Calculated properties

We ran LDA on a (110)-oriented surface of ZrTi4Mn in C2/m, monoclinic (d_slab = 7.8 Å) and found that its calculated energy gap is 0.00 eV.

When a (10-10)-oriented surface of Mg2RhAl3 in P6_3/mmc, hexagonal (d_slab = 13.6 Å) is calculated with r2SCAN+SOC, the density of electronic states g(E) within roughly 0.2 eV on either side of the Fermi level is 0.392 states/eV per atom.

When Zr3AlSe in Cmcm is calculated with HSE12s, the density of electronic states g(E) within roughly 0.4 eV on either side of the Fermi level is 0.451 states/eV per atom.

When W7Cr6 in R-3m, rhombohedral is calculated with GGA-PBEsol, the density of electronic states g(E) within roughly 0.4 eV on either side of the Fermi level is 1.021 states/eV per atom, the isotropic shear modulus μ (Hill approximation) is 100.3 GPa, the aggregate Young's modulus Y (VRH) is 271.0 GPa, the second-order elastic constant C11 is 437.0 GPa, the second-order elastic constant C12 is 271.3 GPa and the second-order elastic constant C13 is 207.7 GPa.

We ran r²SCAN on a neutral Zr-on-Sn antisite in Zr6MnSn2 in P-62m (27-atom cell) and found that its density of electronic states g(E) within roughly 0.4 eV on either side of the Fermi level is 1.019 states/eV per atom.

We ran r²SCAN on In substituting for Mg (site 1 of 3) in Mg3Cd3S4Te2 in Cm (1 in 9) and found that its substitutional energy is 2.53 eV.

When a neutral titanium monovacancy (v_Ti) (next to 2 Ge, 8 Si and 4 Ti) in Ti3VGeSi7 in P2, monoclinic (relative to the pure elements, supercell of 36 atoms) is calculated with GGA-PBEsol, the defect formation energy is 3.94 eV.

When a tin-on-zinc substitution (SnZn) (site 2 of 2) in CdHg2Zn2Te5 in P1, triclinic (substituted fraction x = 1/6) is calculated with r2SCAN+D3(BJ)-ATM, the calculated energy gap between occupied and unoccupied states is 0.181 eV.

When the (11-20) surface of Na2SrO2 in P-3m1 (9.4 Å film) is calculated with TM, the electron affinity (EA) is 1.90 eV.

We ran GGA-PBEsol on a slab model of the (101) surface of FeAu4 (~8 Å thick ({551} of the parent cubic lattice), outermost Au replaced by Hg) and found that its density of electronic states g(E) within roughly 0.2 eV on either side of the Fermi level is 0.696 states/eV per atom, its spin polarisation in the vicinity of the Fermi level is -51.73 % and its highest spin magnetic moment among all atomic sites is 2.959 μ_B.

We ran WC on Y2NiSi2 in C2/m, monoclinic (remark: doubtful: it includes the strain energy of another functional's geometry) and found that its formation energy from the elements is -0.90 eV atom⁻¹.

When a (11-20)-oriented surface of SrLaAsS in R3m, rhombohedral (d_slab = 6.5 Å) is calculated with HSE06, the mean NN distance is 2.928 Å, the slab thickness d between the centres of the outermost atoms is 4.573 Å and the closest atom–atom distance is 2.865 Å.

When Pt substituting for Ag in Au5Ag in P-6m2 (1 in 4) is calculated with HSE06 (remark: doubtful), the density of electronic states g(E) within roughly 0.4 eV on either side of the Fermi level is 0.281 states/eV per atom.

We ran MACE-MPA-0 (machine-learned potential) on Ga4AlAs5 in Imm2, orthorhombic and found that its formation energy from the elements is -0.38 eV atom⁻¹.

When a (10-10)-oriented surface of Mg3Ir2CuIn3 in P-62m, hexagonal (d_slab = 6.6 Å) is calculated with r2SCAN+D3(BJ)-ATM, the work function Φ is 4.06 eV.

We ran HSE06 on a cobalt-on-platinum substitution (CoPt) (next to 4 Cu and 8 Pt) in WPt6Cu in P4/mmm, tetragonal (substituted fraction x = 1/24) and found that its density of electronic states g(E) within roughly 0.4 eV on either side of the Fermi level is 0.375 states/eV per atom, its spin polarisation in the vicinity of the Fermi level is -6.29 %, its total spin magnetic moment of the cell is 3.124 μ_B and its highest spin magnetic moment among all atomic sites is 2.568 μ_B.